Calculated properties

When O_i in a-In-Ga-O (In:Ga = 2:1) (at a site where it rests at charge 0 as a peroxide ion, with O bonded to In at 2.14 Å, In at 2.15 Å, and O bonded to In at 2.27 Å, In at 2.28 Å, In at 2.63 Å) is calculated with HSE06 (relaxed in HSE06) (remark: a learned potential made the glass; not checked against measurements, and a related check on crystals missed; one site in one model; includes a lasting rearrangement of the glass), the charge-state transition level (0/2−) referenced to the VBM is 1.80 eV.

We ran r2SCAN+rVV10 on one Ne atom in SiBCN (amorphous, 8 at% H, model formula Si28B24N54C8H10) (at one cell's bottleneck, in a ring of 3 Si, 4 B, 1 C and 6 N atoms, centred 1.41 Å from the nearest atom of the undisturbed glass, closest contact Ne to H 1.88 Å) (remark: the glass is a bond-switching model) and found that its jump length across the barrier is 8.7 Å, its maximum net displacement of a glass atom in the jump over the barrier is 0.0 Å, its ΔE‡ for that one hop from the shallower to the deeper site (coarser settings) is 0.93 eV and its single-jump Ea from the more stable side (coarser settings) is 0.94 eV.

We ran RPBE//rev-vdW-DF2 on Ta(CH3)4Cl(ads) → Ta(CH3)3Cl(ads) + CH3(ads) on Al3Ta(110) with Al termination (remark: this method puts whole depositions too far uphill) and found that its ΔE of reaction with adsorbates at infinite separation is -1.17 eV.

We ran r2SCAN+rVV10 on one Ru atom on free-standing monolayer 1T-PtSe2 with one Se vacancy in the upper face (where it lands from above) (remark: this method missed its lab check) and found that its out-of-plane position relative to the sheet center plane is 1.27 Å.

We ran r2SCAN on the 4H polytype of SiC (P6₃mc) in which boron occupies 1.56% of the carbon sites (7.6×10²⁰ dopants per cm³) (periodic array of neutral dopants, site beside 4 Si (quasi-cubic), at the undoped r2SCAN lattice, site symmetry 3m, no spin-orbit coupling) (remark: not checked against measurements; another form is close in energy, and other methods may prefer it; its carriers are neither clearly free nor bound; the valence band edge is ill-defined) and found that its energy of the lowest minority-spin VBM-derived level relative to the undoped VBM is -0.208 eV, its host VBM character of the lowest VBM-derived minority-spin level is 40 %, its doping-induced valence-band-edge shift ΔEv for the second-lowest split component (minority spin) is 0.254 eV and its 2nd-lowest Ev sublevel spectral weight (minority spin) is 59 %.

We ran HSE06 on r2SCAN geometries on an In atom (bonded to 5 O; to 6 O without the defect; 3.00 Å from the defect) at interstitial H (charge -1; as a hydroxyl; nearest metals Ga at 2.4 Å, Zn at 2.6 Å, In at 2.7 Å, Ga at 2.8 Å and In at 2.9 Å) in amorphous indium gallium zinc oxide with an atomic ratio of In:Ga:Zn = 3:2:1 (remark: such values missed their lab check, which had only other elements; a learned potential made the glass; it may ionize in a larger cell; metals trap two of the electrons, and in HSE06 such forms are almost never as stable as charge +1) and found that its ¹¹⁵In NMR quadrupolar coupling parameter C_Q is -183 MHz.

We ran B2GP-PLYP-D3(BJ)//ωB97X-D3(BJ) on cleavage of the TeO2(OH)–OH bond in gas-phase TeO2(OH)2 (remark: not checked against measurements) and found that its ΔE_diss(0 K) is 2.79 eV.

When MoO(NH)Cl_ads → MoOCl_ads + NH_ads on Mo2N(001) (β phase, Mo/N surface termination) is calculated with harmonic transition-state theory on rev-vdW-DF2 (remark: this method missed its lab check on barriers), the log10 of the forward rate constant in s⁻¹ at 200 °C is 3.6, the log10 of the forward rate constant in s⁻¹ at 300 °C is 5.2, the log10 of the forward rate constant in s⁻¹ at 400 °C is 6.3 and the log₁₀(k_−1/s⁻¹), reverse step, per site with θ = 1 for each reacting adsorbate, T = 300 °C is 1.1.

When a Zn atom (neighbours O at 1.91, 1.94, 1.96 and 2.02 Å; nearest metal Zn at 2.91 Å; 3.95 Å from the defect) at interstitial H (charge 0; as H on metal; nearest metals Zn at 1.7 Å, Zn at 1.7 Å, Zn at 2.6 Å, Zn at 3.3 Å and Ga at 3.4 Å) in amorphous In-Ga-Zn oxide (In:Ga:Zn = 1:3:6) is calculated with HSE06 on r2SCAN geometries (remark: a learned potential made the glass; the structure isn't a minimum in HSE06; this form is never the stable one in HSE06), the s contribution to the local spin moment in the PAW sphere is -0.005 electrons, the np↑ − np↓ within the atomic PAW sphere is -0.001 electrons and the local d spin magnetization in the PAW sphere is 0.014 electrons.

When gaseous HfMeF3 (name: trifluoro(methyl)hafnium) is calculated with r2SCAN-D4//ωB97X-D3(BJ) (remark: not checked against measurements), the IP_vert is 10.75 eV, the IP_ad is 9.82 eV, the adiabatic EA is 0.13 eV and the anion vertical detachment energy is 1.58 eV.

When the appearance of I⁺ from gaseous NbI2 under electron impact (co-products: NbI + 2 e⁻) is calculated with CCSD(T)//ωB97X-D3(BJ) (remark: not checked against measurements; includes a large, rough spin-orbit shift), the thermochemical onset at 0 K is 13.85 eV.

We ran r2SCAN+rVV10 on the band of the symmetric N-H stretch of weakly hydrogen-bonded NH2 bonded to Al (6 modes per cell) at the reacting site before the step N-H* + HfCl4 → N-HfCl3* + HCl on AlN(10-10), with one NH2 on each top Al and one H on each top N (0.9 nm² cell) and found that its harmonic vibrational frequency of the band's lowest mode is 3444 cm⁻¹ and its upper end of the band's harmonic frequency range is 3458 cm⁻¹.

When gaseous MoO2HF is calculated with PBE0-D3(BJ), the Mo-O bond distance, center to ligand is 1.662 Å, the Mo-H bond distance, center to ligand is 1.709 Å, the Mo-F bond distance, center to ligand is 1.842 Å, the q(Mo) of the central atom, IAO is 1.69 e and the atoms-in-molecules (AIM) charge of the central Mo atom is 2.52 e.

We ran r2SCAN+rVV10//rev-vdW-DF2 on splitting of CH2CCC* into CH2C* + C2* on the mixed cobalt/silicon-terminated CoSi(100) surface (remark: the same calculation in rev-vdW-DF2 missed its lab check; the slab's lower magnetic state isn't used) and found that its transition-state energy relative to the adsorbed reactant is 1.18 eV.

When atomic S adsorbed on bare CoSi2(111), ending in a Si-Co-Si trilayer (coverage 0.91 per nm²) is calculated with rev-vdW-DF2 (remark: not checked against measurements; a bond of the surface opens), the adsorbate binding energy Eb (more negative = stronger binding) is -4.69 eV.

When Ti at an interstitial site in fluorite CaF2 is calculated with HSE06 (remark: a lower state may be missing; less sure for a partly filled d or f shell; the host's gap may be too narrow; this method missed its lab check), the charge-state transition level (2+/+) referenced to the VBM is 7.84 eV, the charge-state transition level (2+/+) under the CBM is 1.61 eV, the charge-state transition level (+/0) referenced to the VBM is 8.94 eV and the donor ionization energy (+/0) is 0.50 eV.